1. RbK4CuO2Se (space group P4/mmm, tetragonal): DD-r²SCANH calculated smallest direct gap 4.139 eV
2. InBiO4 (space group P2/c), -1.5% biaxial strain in the (001) plane: r2SCAN meta-GGA lowest optical phonon at the zone centre (negative if imaginary) 104.9 cm⁻¹
3. Mo4STe7 (space group P3m1), -3% uniaxial strain along [0001]: r²SCAN+rVV10 energy relative to the unstrained cell 3.598 meV/atom, uniaxial stress, positive in tension -1.690 GPa
4. Fr2ZnF4 (space group I4/mmm, tetragonal): DFT (PBEsol) static permittivity 10.4
5. ScRhGa (space group P-6m2): DFT (PBEsol) volume 16.3 Å³/atom
6. Tl2PbI4 (space group C2/m, monoclinic): DFT (PBEsol) lattice constant a 15.55 Å, lattice constant b 4.644 Å, lattice constant c 9.319 Å, density 6.259 g/cm³, mean distance to the nearest neighbour 3.241 Å, β of the conventional cell 117.7 °
7. PdAuCuZn (space group Pmmm, orthorhombic): rev-vdW-DF2 volume 14.4 Å³/atom
8. HfZr3O8 (space group P1): r2SCAN meta-GGA mean distance from Zr to its 7 nearest neighbours 2.161 Å